{"compound": "(Ga, V) co-doped monoclinic HfO2 (P21/c) with 9.38% Ga and 9.38% V on the cation sites", "system": "fully relaxed, single Hf26Ga3V3O64 SQS", "method": "GGA-PBEsol", "remark": "not checked against measurements", "smallest pseudocubic lattice constant [Å]": 5.065, "pseudocubic lattice parameter bpc, with apc ≤ bpc ≤ cpc [Å]": 5.080, "length of the longest pseudocubic cell edge [Å]": 5.312}
{"compound": "tantalum trialuminide (TaAl3)", "space_group": "I4/mmm, #139", "system": "D0₂₂ structure, (001)[010] shear at a constant hydrostatic pressure of 4 GPa, other stresses relaxed, stress and strain measured from the pressurized state", "method": "r²SCAN", "stiffness of the softest long-wavelength acoustic mode at a shear strain of 14% [GPa]": 49.8, "stiffness of the softest long-wavelength acoustic mode at a shear strain of 21% [GPa]": 21.2}
{"compound": "a Ga dangling bond (backed by three N) with Mg in place of the Ga near the interface of Si3N4 on the polar faces of GaN", "system": "0.6 Å into the GaN from interface 1, the Ga face, (0001), of GaN against Si3N4", "method": "HSE", "remark": "one site in one model", "net magnetic moment (spin only) in charge state 0 [μ_B]": 0.00, "shortest bond length of the Mg atom, to N, charge state 0 [Å]": 1.977, "q_IAO(Mg), charge state 0 [e]": 1.63}
{"compound": "4H-SiC", "space_group": "P63mc", "system": "Be on Si's site next to F on C's site, in its lowest form at each charge", "method": "DD-r²SCAN", "remark": "not checked against measurements", "relaxation volume ΔV_rel of the -1 charge state, Fermi energy at the valence band edge [Å^3]": 2.3, "relaxation volume at charge -1, Fermi level at the bottom of the conduction band [Å^3]": 1.9, "strain derivative of the defect formation energy, dE_f/dε, for biaxial tension in the (001) plane, q = -1, EF at the VBM [meV/%]": 59, "minimum ∂E_form/∂ε over orientations, uniaxial tension along [100] with lateral relaxation, charge state -1, Fermi level at Ev [meV/%]": -42, "max ∂E_form/∂ε for [100] uniaxial stress, tension positive, maximum taken over orientations, charge state q = -1, εF = VBM [meV/%]": 153}
{"compound": "gaseous W(tBu)Cl5", "system": "name: (tert-butyl)pentachlorotungsten", "method": "binary-encounter-Bethe (BEB) theory on G0W0 levels//ωB97X-D3(BJ)", "remark": "not checked against measurements", "10 eV total electron ionisation (EI) cross-section [Å²]": 0.0521, "12 eV total electron ionisation (EI) cross-section [Å²]": 1.01, "15 eV total electron ionisation (EI) cross-section [Å²]": 5.12, "20 eV total electron ionisation (EI) cross-section [Å²]": 13.5, "30 eV total electron ionisation (EI) cross-section [Å²]": 24.7, "50 eV total electron ionisation (EI) cross-section [Å²]": 33.2}
{"compound": "amorphous In-Zn oxide (In:Zn = 1:1)", "system": "In atom (bonded to 6 O at 2.13 to 2.29 Å), defect-free, quenched sample 5", "method": "r²SCAN with semicore states", "remark": "such values missed their lab check, which had only other elements; a learned potential made the glass; the sign means little, as η is near 1", "¹¹⁵In NQCC (C_Q) [MHz]": -192}
{"compound": "the reactant complex of the gas-phase protolysis Ru(acac)2(CO)2 + HCl → Ru(acac)Cl(CO)2 + Hacac", "system": "singlet; Hacac: acetylacetone (enol), acac: acetylacetonate", "method": "PW6B95-D3(BJ)//ωB97X-D3(BJ)", "remark": "not checked against measurements", "H_rel (298 K, separated reactants as zero) [kJ/mol]": -30.4}
{"compound": "migration of oxygen in the plane of the coincidence interface between Ir(111) and the N-terminated (111) face of TiN", "system": "16:13 lattice match, 13.9° rotation, strains of 0.8% and 0.8% in TiN", "method": "GGA-PBEsol", "remark": "the same calculation in r2SCAN missed its lab check; an idealized interface; metastable, as the host can rebuild around the defect; some host atoms leave their sites in the lowest form", "segregation energy, E_seg, with respect to the most stable bulk site in Ir (negative for attraction) [eV]": -2.76}
{"compound": "Ge(100)(2×1) with two H atoms per dimer (one on each Ge)", "system": "etch step (*Ge)2GeH2 + H(g) → (*Ge)GeH3 + *Ge• (H• breaking the Ge-Ge back bond; once the site has reacted with 1 H2), simulation cell of 1.28 nm²", "method": "HSE06-D3(BJ)//r²SCAN+rVV10", "remark": "its k-points omit Γ, so the gap may be too wide", "calculated electronic gap of the starting thin slab model, counting surface states [eV]": 1.85, "energy of the highest occupied state of the initial slab, referenced to vacuum [eV]": -5.12, "LUMO level of the slab before the etch step (E_vac = 0) [eV]": -3.27, "calculated Eg of the thin slab with adsorbed products, surface states included [eV]": 0.88}
{"compound": "second transition state for cleavage of the W–O bond in the WO3 cluster model WO2(OH)-OWO2OH by HF2⁻ in water", "system": "1 further explicit water, etchant at 1 mol/L, a path on which the metal first binds the new group; at this point: W-F forms and H transfer", "method": "B3LYP-D4/C-PCM", "length of the W–O bond to the leaving group [Å]": 2.229, "magnitude of the imaginary wavenumber [1/cm]": 329, "length of the partially formed W-F bond [Å]": 2.369, "angle of the bond being formed to the leaving-group bond [°]": 81}
{"compound": "amorphous phase of In-Ga-Zn-O with 4:1:1 cation stoichiometry", "system": "Ga atom (bonded to 4 O; to 5 O without the defect; 2.17 Å from the defect) at an O vacancy (charge +2; the missing O was bonded to 2 In and 1 Ga; nearest metals Ga at 2.2 Å, In at 2.3 Å, In at 2.4 Å, Zn at 3.0 Å and In at 3.0 Å)", "method": "r²SCAN", "remark": "such values missed their lab check; a learned potential made the glass; includes a lasting rearrangement of the glass", "⁷¹Ga quadrupolar coupling constant C_Q [MHz]": -12.1, "quadrupolar asymmetry parameter ηQ": 0.86}
{"compound": "the gas-phase abstraction Co(acac)2 + O → Co(CH3C(O)CHC(CH2)O)(acac) + OH", "system": "acac: acetylacetonate", "method": "ωB97X-D3(BJ)", "quartet-path activation entropy (298 K, 1 bar) relative to the isolated reactants [J/(mol K)]": -155.8, "zero-point vibrational energy contribution to the activation enthalpy from separated reactants, quartet path [kJ/mol]": -7.0}
{"compound": "bare Cu(100) surface", "system": "ordered monolayer of C6H6O (R-OH → RO* + ½ H2, R = phenyl), 3.94 molecules per square nanometre, with 2 in the computational cell", "method": "rev-vdW-DF2", "remark": "this kind of calculation missed its lab check; such changes were mostly too negative", "work function shift relative to the uncoated surface [eV]": -0.55}
{"compound": "SiH2Br(ads) on HfSi(210) (Si-term., b < c < a)", "method": "optB88-vdW//rev-vdW-DF2", "remark": "the same calculation in rev-vdW-DF2 missed its lab check", "formation energy referenced to gas-phase SiH4, HBr and H2 [eV]": -2.21}
{"compound": "chlorinated α-Al2O3(0001) surface: 5.1 terminal Cl per nm², 5.1 bridging OH per nm²", "system": "reaction O-H* + TiCl4 → O-TiCl3* + HCl (first ligand exchange), in-plane supercell area of 1.37 nm²", "method": "transition-state theory on r²SCAN+rVV10", "remark": "this method missed its lab check on barriers", "log10 of the gas-surface reaction rate per available site (s⁻¹) at a reactant partial pressure of 1 Torr and 100 °C": -21.2, "log10 of the gas-surface reaction rate per available site (s⁻¹) at a reactant partial pressure of 1 Torr and 200 °C": -16.2, "log10 of the gas-surface reaction rate per available site (s⁻¹) at a reactant partial pressure of 1 Torr and 300 °C": -12.9, "log10 of the gas-surface reaction rate per available site (s⁻¹) at a reactant partial pressure of 1 Torr and 400 °C": -10.5, "log_10 k(100 °C) for barrier crossing by the adsorbed reactant (k in s⁻¹)": -13.0, "log_10 k(200 °C) for barrier crossing by the adsorbed reactant (k in s⁻¹)": -7.4}
{"compound": "amorphous phase of In-Ga-Zn-O with 1:4:1 cation stoichiometry", "system": "Ga atom (bonded to 4 O; 3.85 Å from the defect) at interstitial H (charge +1; as a hydroxyl; nearest metals Ga at 2.3 Å, Zn at 2.3 Å, Ga at 2.4 Å, Ga at 2.5 Å and In at 2.8 Å)", "method": "LAK on r²SCAN geometries", "remark": "such values missed their lab check; a learned potential made the glass; the sign means little, as η is near 1", "⁷¹Ga quadrupolar coupling constant C_Q [MHz]": 17.5}